First-principles data

tellurium-doped InAs (F-43m) with a dopant concentration of 2.8×10²⁰ atoms/cm³ (1.56% of the arsenic replaced), periodically repeated neutral impurity, at the pure host's r2SCAN+rVV10 lattice constants, SOC not included by TASK on r2SCAN geometries (remark: not checked against measurements) → band velocity relative to the undoped band's (corrected for the array's band folding, at the Fermi surface) 1, spectral weight kept by the unfolded band (at the Fermi surface) 99 %, share of the band on Te (at the Fermi surface) 0.9 %, share of the band on the replaced atom before doping (at the Fermi surface) 0.7 %
InGaZnO4 (R3m) with Si on 6.25% of the In sites (7.7×10²⁰ cm⁻³), crystal with Ga and Zn in separate layers, periodic array of neutral dopants, at the undoped r2SCAN lattice, no spin-orbit coupling by TASK on r2SCAN geometries (remark: not checked against measurements) → band velocity relative to the undoped band's (corrected for the array's band folding, at the Fermi surface) 0.99, spectral weight kept by the unfolded band (at the Fermi surface) 98 %, share of the band on Si (at the Fermi surface) 0.7 %, share of the band on the replaced atom before doping (at the Fermi surface) 1.7 %
carbon-doped InP (F-43m) with a dopant concentration of 3.1×10²⁰ atoms/cm³ (1.56% of the phosphorus replaced), periodically repeated neutral impurity, at the pure host's r2SCAN+rVV10 lattice constants, SOC not included by TASK on r2SCAN geometries (remark: not checked against measurements) → band velocity relative to the undoped band's (corrected for the array's band folding, at the Fermi surface) 0.98, spectral weight kept by the unfolded band (at the Fermi surface) 98 %, share of the band on C (at the Fermi surface) 1.9 %, share of the band on the replaced atom before doping (at the Fermi surface) 1.2 %
germanium (space group Fd-3m) with a substitutional bismuth concentration of 1.4×10²¹ atoms/cm³ (3.12 at.%), periodic charge-neutral doping, pristine r2SCAN lattice constants, SOC not included, using the L-valley conduction band edge by LAK on r2SCAN geometries (remark: not checked against measurements) → band velocity relative to the undoped band's (corrected for the array's band folding, at the Fermi surface) 1, spectral weight kept by the unfolded band (at the Fermi surface) 78 %, share of the band on Bi (at the Fermi surface) 9.8 %, share of the band on the replaced atom before doping (at the Fermi surface) 3.1 %
phosphorus-doped SiGe (F-43m) with a dopant concentration of 3.7×10²⁰ atoms/cm³ (1.56% of the germanium replaced), neutral dopants arranged periodically in an ordered alloy, fixed undoped r2SCAN cell, without spin-orbit interaction by HSE06 on r2SCAN geometries (remark: not checked against measurements) → band velocity relative to the undoped band's (corrected for the array's band folding, at the Fermi surface) 0.98, spectral weight kept by the unfolded band (at the Fermi surface) 91 %, share of the band on P (at the Fermi surface) 3.9 %, share of the band on the replaced atom before doping (at the Fermi surface) 0.8 %
heavily bismuth-doped 3C-SiC (F-43m, doping concentration 3.0×10²¹ cm⁻³, 6.25% C-site substitution), periodic charge-neutral doping, pristine r2SCAN lattice constants, SOC not included by LAK on r2SCAN geometries (remark: not checked against measurements; the mass is rough, as the band is strongly mixed) → band velocity relative to the undoped band's (corrected for the array's band folding, at the Fermi surface) 1.08
Fd-3m Ge_(1−x)Sb_x with x = 1.56% (6.8×10²⁰ substitutional Sb atoms per cm³), periodic charge-neutral doping, pristine r2SCAN lattice constants, SOC not included, using the L-valley conduction band edge by r²SCAN (remark: not checked against measurements) → band velocity relative to the undoped band's (corrected for the array's band folding, at the Fermi surface) 1, spectral weight kept by the unfolded band (at the Fermi surface) 98 %, share of the band on Sb (at the Fermi surface) 3.2 %, share of the band on the replaced atom before doping (at the Fermi surface) 1.6 %
heavily boron-doped Si<sub>3</sub>Ge (P-4m2) with 4.17% silicon-site substitution (1.5×10²¹ cm⁻³), ordered alloy, periodic array of neutral dopants, site beside 4 Si, at the undoped r2SCAN lattice, site symmetry -42m, no spin-orbit coupling by HSE06 on r2SCAN geometries (remark: not checked against measurements; another form is close in energy, and other methods may prefer it) → band velocity relative to the undoped band's (corrected for the array's band folding, at the Fermi surface) 1, spectral weight kept by the unfolded band (at the Fermi surface) 99 %, share of the band on B (at the Fermi surface) 3.3 %, share of the band on the replaced atom before doping (at the Fermi surface) 2.7 %
gallium-doped In<sub>2</sub>O<sub>3</sub> (Ia-3) containing 9.5×10²⁰ cm⁻³ of substitutional Ga_In (3.12% of that sublattice), r2SCAN cell dimensions of the dopant-free crystal, periodic neutral dopants on 6-coordinate sites with O ligands, local point group -3, spin-orbit effects excluded by LAK on r2SCAN geometries (remark: not checked against measurements; another form is close in energy, and other methods may prefer it) → band velocity relative to the undoped band's (corrected for the array's band folding, conduction band, at the level that one electron per dopant would reach) 1, spectral weight kept by the unfolded band (conduction band, at the level that one electron per dopant would reach) 100 %, share of the band on Ga (conduction band, at the level that one electron per dopant would reach) 1.4 %, share of the band on the replaced atom before doping (conduction band, at the level that one electron per dopant would reach) 1.8 %
heavily tellurium-doped 3C-SiC (F-43m, doping concentration 1.8×10²¹ cm⁻³, 3.7% Si-site substitution), neutral dopants in a periodic supercell, lattice constants fixed at the undoped r2SCAN values, -43m site symmetry, without SOC by TASK on r2SCAN geometries (remark: not checked against measurements; another form is close in energy, and other methods may prefer it) → band velocity relative to the undoped band's (corrected for the array's band folding, at the Fermi surface) 0.92, spectral weight kept by the unfolded band (at the Fermi surface) 90 %, share of the band on Te (at the Fermi surface) 20 %, share of the band on the replaced atom before doping (at the Fermi surface) 2.5 %
P42/mnm phase of SnO<sub>2</sub> in which tantalum substitutes for 3.12% of the tin atoms (8.6×10²⁰ dopants per cm³), periodic charge-neutral doping, pristine r2SCAN lattice constants, SOC not included by LAK on r2SCAN geometries (remark: not checked against measurements) → band velocity relative to the undoped band's (corrected for the array's band folding, at the Fermi surface) 0.97, spectral weight kept by the unfolded band (at the Fermi surface) 96 %, share of the band on Ta (at the Fermi surface) 0.6 %, share of the band on the replaced atom before doping (at the Fermi surface) 1.8 %
P-4m2 Si<sub>3</sub>Ge with 3.12% of the Ge atoms replaced by P (3.8×10²⁰ cm⁻³), neutral dopants arranged periodically in an ordered alloy, fixed undoped r2SCAN cell, without spin-orbit interaction by LAK on r2SCAN geometries (remark: not checked against measurements) → band velocity relative to the undoped band's (corrected for the array's band folding, at the Fermi surface) 0.98, spectral weight kept by the unfolded band (at the Fermi surface) 90 %, share of the band on P (at the Fermi surface) 5.3 %, share of the band on the replaced atom before doping (at the Fermi surface) 1.3 %
InGaZnO<sub>4</sub> (R3m) with [Mg_Zn] = 7.7×10²⁰ cm⁻³ (6.25% of all Zn sites), crystalline, Ga and Zn in distinct layers, ordered neutral dopants, lattice constants fixed at pristine r2SCAN values, SOC neglected by LAK on r2SCAN geometries (remark: not checked against measurements) → band velocity relative to the undoped band's (corrected for the array's band folding, conduction band, at the level that one electron per dopant would reach) 0.99, spectral weight kept by the unfolded band (conduction band, at the level that one electron per dopant would reach) 100 %, share of the band on Mg (conduction band, at the level that one electron per dopant would reach) 0.1 %, share of the band on the replaced atom before doping (conduction band, at the level that one electron per dopant would reach) 0.5 %
R3m InGaZnO<sub>4</sub> with 2.78% of the O atoms replaced by H (1.4×10²¹ cm⁻³), crystal with Ga and Zn in separate layers, periodic array of neutral dopants, site beside 1 Ga and 3 Zn, at the undoped r2SCAN lattice, site symmetry m, no spin-orbit coupling by LAK on r2SCAN geometries (remark: not checked against measurements) → band velocity relative to the undoped band's (corrected for the array's band folding, at the Fermi surface) 0.90, spectral weight kept by the unfolded band (at the Fermi surface) 90 %, share of the band on H (at the Fermi surface) 0.6 %, share of the band on the replaced atom before doping (at the Fermi surface) 1.2 %
β-Ga2O3 (C2/m) with Hf on 1.67% of the Ga sites (6.3×10²⁰ cm⁻³), periodic array of neutral dopants, site beside 6 O, at the undoped r2SCAN lattice, no spin-orbit coupling by TASK on r2SCAN geometries (remark: not checked against measurements) → band velocity relative to the undoped band's (corrected for the array's band folding, at the Fermi surface) 0.99, spectral weight kept by the unfolded band (at the Fermi surface) 99 %, share of the band on Hf (at the Fermi surface) 0.4 %, share of the band on the replaced atom before doping (at the Fermi surface) 0.9 %
InGaZnO4 (R3m) with Zr on 11.1% of the In sites (1.4×10²¹ cm⁻³), crystal with Ga and Zn in separate layers, periodic array of neutral dopants, at the undoped r2SCAN lattice, no spin-orbit coupling by HSE06 on r2SCAN geometries (remark: not checked against measurements) → band velocity relative to the undoped band's (corrected for the array's band folding, at the Fermi surface) 1, spectral weight kept by the unfolded band (at the Fermi surface) 96 %, share of the band on Zr (at the Fermi surface) 1.0 %, share of the band on the replaced atom before doping (at the Fermi surface) 2.9 %
4H-SiC:In (P63mc, [In] = 1.3×10²¹ cm⁻³, 2.78% of C sites), neutral dopant in a periodic supercell, hexagonal site with 4 Si neighbors, undoped r2SCAN lattice parameters, 3m site symmetry, without SOC by HSE06 on r2SCAN geometries (remark: not checked against measurements; another form is close in energy, and other methods may prefer it) → band velocity relative to the undoped band's (corrected for the array's band folding, valence band, at the level that one hole per dopant would reach) 0.91, spectral weight kept by the unfolded band (valence band, at the level that one hole per dopant would reach) 77 %, share of the band on In (valence band, at the level that one hole per dopant would reach) 0.4 %, share of the band on the replaced atom before doping (valence band, at the level that one hole per dopant would reach) 2.1 %
4H-SiC:Sn (P63mc, [Sn] = 1.3×10²¹ cm⁻³, 2.78% of C sites), neutral dopant in a periodic supercell, hexagonal site with 4 Si neighbors, undoped r2SCAN lattice parameters, 3m site symmetry, without SOC by LAK on r2SCAN geometries (remark: not checked against measurements; another form is close in energy, and other methods may prefer it) → band velocity relative to the undoped band's (corrected for the array's band folding, conduction band, at the level that one electron per dopant would reach) 0.98, spectral weight kept by the unfolded band (conduction band, at the level that one electron per dopant would reach) 76 %, share of the band on Sn (conduction band, at the level that one electron per dopant would reach) 4.9 %, share of the band on the replaced atom before doping (conduction band, at the level that one electron per dopant would reach) 0.7 %
InAs (F-43m) with Zn on 6.25% of the In sites (1.1×10²¹ cm⁻³), periodic array of neutral dopants, at the undoped r2SCAN+rVV10 lattice, no spin-orbit coupling by TASK on r2SCAN geometries (remark: not checked against measurements) → band velocity relative to the undoped band's (corrected for the array's band folding, at the Fermi surface) 0.99, spectral weight kept by the unfolded band (at the Fermi surface) 95 %, share of the band on Zn (at the Fermi surface) 3.2 %, share of the band on the replaced atom before doping (at the Fermi surface) 1.6 %
Be-doped ZnO (P63mc, 6.25% of Zn sites substituted, 2.6×10²¹ cm⁻³), periodic charge-neutral doping, pristine r2SCAN lattice constants, SOC not included by HSE06 on r2SCAN geometries (remark: not checked against measurements) → band velocity relative to the undoped band's (corrected for the array's band folding, conduction band, at the level that one electron per dopant would reach) 0.96, spectral weight kept by the unfolded band (conduction band, at the level that one electron per dopant would reach) 95 %, share of the band on Be (conduction band, at the level that one electron per dopant would reach) 1.2 %, share of the band on the replaced atom before doping (conduction band, at the level that one electron per dopant would reach) 2.7 %
F-substituted In<sub>2</sub>O<sub>3</sub> (Ia-3, 4.17% of the O sublattice, dopant concentration 1.9×10²¹ cm⁻³), periodic charge-neutral doping, pristine r2SCAN lattice constants, SOC not included by LAK on r2SCAN geometries (remark: not checked against measurements) → band velocity relative to the undoped band's (corrected for the array's band folding, at the Fermi surface) 1, spectral weight kept by the unfolded band (at the Fermi surface) 98 %, share of the band on F (at the Fermi surface) 1.0 %, share of the band on the replaced atom before doping (at the Fermi surface) 1.9 %
GaAs (F-43m) with 6.25% of the Ga atoms replaced by Si (1.4×10²¹ cm⁻³), periodic charge-neutral doping, pristine r2SCAN lattice constants, SOC not included by LAK on r2SCAN geometries (remark: not checked against measurements) → band velocity relative to the undoped band's (corrected for the array's band folding, at the Fermi surface) 0.99, spectral weight kept by the unfolded band (at the Fermi surface) 90 %, share of the band on Si (at the Fermi surface) 7.3 %, share of the band on the replaced atom before doping (at the Fermi surface) 3.9 %
2H-MoS<sub>2</sub> (P63/mmc) with 12.5% of the Mo atoms replaced by Re (2.3×10²¹ cm⁻³), periodically doped bulk layered solid, neutral dopants, cell held at the pristine r2SCAN+rVV10 size and shape, no spin-orbit interaction by r2SCAN on r2SCAN+rVV10 geometries (remark: not checked against measurements) → band velocity relative to the undoped band's (corrected for the array's band folding, at the Fermi surface) 1.1, spectral weight kept by the unfolded band (at the Fermi surface) 83 %, share of the band on Re (at the Fermi surface) 14 %, share of the band on the replaced atom before doping (at the Fermi surface) 8.9 %
Ta-doped ZnO (P63mc, 2.78% of Zn sites substituted, 1.2×10²¹ cm⁻³), neutral dopants in a periodic supercell, lattice constants fixed at the undoped r2SCAN values, 3m site symmetry, without SOC by HSE06 on r2SCAN geometries (remark: not checked against measurements; its carriers are neither clearly free nor bound) → band velocity relative to the undoped band's (corrected for the array's band folding, conduction band, at the level that one electron per dopant would reach) 0.84, spectral weight kept by the unfolded band (conduction band, at the level that one electron per dopant would reach) 67 %, share of the band on Ta (conduction band, at the level that one electron per dopant would reach) 2.3 %, share of the band on the replaced atom before doping (conduction band, at the level that one electron per dopant would reach) 1.3 %